Computed values

crystal & space group & case & theory & remark & result \\
\hline
Ca2Pd6Sb3 & P-62m & (10-10) surface, 19.7 Å film & DFT (r2SCAN) & - & vacuum work function 3.88 eV \\
AlGa$_{4}$P$_{3}$Sb$_{2}$ & Cm & - & DFT-PBEsol & - & compression modulus 69 GPa \\
MgZnO2 & Pm & N substituting for O (site 2 of 6), 1 in 16 & DFT-PBEsol & - & substitution energy 5.60 eV \\
Se$_{10}$Sn$_{2}$Ti$_{2}$Zr & C2/m & - & r2SCAN+D3(BJ) & - & ΔH$_{f}$ -0.98 eV atom⁻¹ \\
KO$_{6}$ScTi$_{2}$ & C2/c & (0 0 1) facet, 8.8 Å film & DFT (r2SCAN) & - & specific surface energy 0.82 J/m^2 \\
AgGe$_{2}$Hf & P4/nmm & - & PET-MAD-S 1.6 (machine-learned potential) & without LO-TO splitting & highest optical phonon frequency at Γ 202 cm-1 \\
AuGeP$_{2}$ & I-42d & (1 1 0) facet, 3.9 Å film & r2SCAN+SOC & - & density of states within about 0.2 eV of the Fermi energy 0.642 states/eV per atom \\
TaPt4 & I4/m & - & hybrid DFT (HSE06) & - & volume 15.5 Å^3/atom \\
MoNbS$_{6}$W & P3m1 & neutral Nb$_{Mo}$ center, 36-atom cell, from the pure elements & MACE-MPA-0 (machine-learned potential) & doubtful: it includes the strain energy of another functional's geometry & formation energy E$_{f}$ -0.35 eV \\
PtTi$_{3}$ & Pm-3n & Bi$_{Ti}$ center, 1 in 24 & OFR2 & - & density of states within about 0.4 eV of the Fermi energy 1.147 states/eV per atom \\
MnNi$_{3}$ & P6$_{3}$/mmc & (0001) facet, 4.0 Å film & PBEsol+SOC & - & vacuum work function 4.78 eV \\
BaPt4B4 & I4/m & (001) surface, 3.5 Å film & DFT-PBEsol & - & specific surface energy 1.33 J/m^2 \\
Bi$_{2}$SeTe$_{2}$ & P2$_{1}$/m & (0 0 1) facet, 11.9 Å film & SG4 & doubtful: it includes the strain energy of another functional's geometry & specific surface energy 0.37 J/m^2 \\
NiAs-type AlP & P6$_{3}$/mmc & Ir$_{Al}$ center, 4.17% Ir & SCAN+rVV10 & - & density of states within about 0.4 eV of the Fermi energy 0.127 states/eV per atom \\
AlCd$_{2}$CuS$_{4}$ & I-4 & - & hybrid DFT (HSE06) & doubtful: the differences between the cells may be largely numerical noise or rounding & compression modulus 84 GPa \\
Pd$_{7}$V & I4/mmm & (1 0 0) facet, 3.9 Å film & HSEsol & doubtful: it includes the strain energy of another functional's geometry & specific surface energy 1.75 J/m^2 \\
orthorhombic Sr$_2$SnO$_4$ (distrontium stannate) & Cmce, orthorhombic & substitutional Re impurity at the Sn site, 1 in 4 & r2SCAN+rVV10 & - & substitution energy 1.28 eV \\
Ag$_{3}$Ba$_{4}$Ga & Pmm2 & neutral V$_{Ba}$ center (next to 5 Ag and 2 Ga), 32-atom cell & DFT (r2SCAN) & - & mean outward NN displacement Δr around the defect 0.019 Å; largest displacement magnitude among host-lattice atoms 0.223 Å \\
BaBi$_{2}$Zn$_{2}$ & I4/mmm & (1 0 0) facet, 10.0 Å film & hybrid DFT (HSE06) & - & density of states within about 0.2 eV of the Fermi energy 0.155 states/eV per atom \\
Mo$_{3}$NbSe$_{8}$ & P-6m2 & - & r2SCAN+D3(BJ) & - & density of states within about 0.4 eV of the Fermi energy 0.223 states/eV per atom \\
InNiTiZn & F-43m & neutral V$_{Ni}$ center, 32-atom cell, from the pure elements & GAM & doubtful: it includes the strain energy of another functional's geometry & formation energy E$_{f}$ 2.22 eV \\
AlGa$_{2}$O$_{6}$Sc & C2/c & (0 0 1) facet, 7.7 Å film & HISS & - & theoretical band gap 5.04 eV \\
EuZn2SiGe & Cmcm & - & DFT-PBEsol & - & density of states within about 0.4 eV of the Fermi energy 0.739 states/eV per atom; degree of spin polarisation around E$_{F}$ 61.08 %; maximum zone-centre vibrational frequency of the computational cell 361.8 cm-1; maximum local spin moment 6.782 μB; mixing energy relative to EuZn$_{2}$Si$_{2}$ and EuZn$_{2}$Ge$_{2}$ in the I4/mmm structure 3.034 meV per atom \\
As$_{2}$Na$_{5}$Rb & Immm & neutral V$_{As}$ center, 32-atom cell & Hartree-Fock & doubtful & total spin magnetic moment of the cell 1 μB \\